Computed values

| formula | case | functional | remark | shortest Si-Rh contact [Å] | nearest-neighbor Si-Si distance (shortest) [Å] | Bader-analysis charge state of the silicon solute (negative = electrons gained) [e] | change in grain boundary normal expansion with respect to the clean boundary [Å] |
|---|---|---|---|---|---|---|---|
| Si at the Σ11 (113)[1-10] STGB of Rh (fcc) | substitutional (Rh replaced), solute loading 8.35 atoms per nm² | r²SCAN | the solute changed the boundary's structure | 2.43 | 2.69 | 0.99 | -0.24 |